Within r²SCAN, a neutral yttrium vacancy ($\mathrm{V_{Y}}$) in PdRhY$_{2}$ (P4/mmm) (32 atoms/cell) is found to have a density of states within about 0.4 eV of the Fermi level of 0.514 states/eV per atom. A neutral lanthanum vacancy ($\mathrm{V_{La}}$) in La$_{2}$Mg$_{3}$Ba (P4/mmm) (24 atoms/cell) was studied in MS-PBEl, where its density of states within about 0.4 eV of the Fermi level equals 1.044 states/eV per atom. Within optB88-vdW, InIr$_{2}$Ti$_{2}$ (P4/mbm) is found to have a density of states within about 0.4 eV of the Fermi level of 0.672 states/eV per atom. Within vdW-DF2, Hf$_{5}$MgN$_{6}$ (C2/m) is found to have a density of states within about 0.4 eV of the Fermi level of 0.233 states/eV per atom. Ga$_{2}$Pd$_{7}$Sc (I4/mmm) was studied in r²SCAN, where its density of states within about 0.4 eV of the Fermi level equals 0.215 states/eV per atom. V4Al5 (I4/mmm) was studied in HSE06, where its density of states within about 0.4 eV of the Fermi level equals 0.442 states/eV per atom. Within rev-vdW-DF2, PtIr$_{3}$Ge$_{4}$ (Pm) is found to have a density of states within about 0.4 eV of the Fermi level of 0.374 states/eV per atom. Within r²SCAN+D3(BJ)+SOC, lutetium at the yttrium position ($\mathrm{Lu_{Y}}$) in Ir$_{4}$YSr (F$\bar{4}$3m) (site fraction 1/4) is found to have a density of states within about 0.4 eV of the Fermi level of 0.764 states/eV per atom. Ga$_{2}$CuZr$_{6}$ (P$\bar{6}$2m) was studied in PBEsol, where its density of states within about 0.4 eV of the Fermi level equals 1.108 states/eV per atom. Within r²SCAN+SOC, a neutral Ge-on-Pd antisite in HfPdGe (P63mc) (36-atom cell) is found to have a density of states within about 0.4 eV of the Fermi level of 0.295 states/eV per atom. A neutral hydrogen interstitial defect ($\mathrm{H_{i}}$) in tungsten tetraboride (WB$_{4}$) (P6$_{3}$/mmc) (40 atoms/cell) was studied in TPSS, where its density of states within about 0.4 eV of the Fermi level equals 0.098 states/eV per atom. Within HSE06+D3(BJ), Pt2S2SeTe (Cm) is found to have a density of states within about 0.4 eV of the Fermi level of 0.096 states/eV per atom.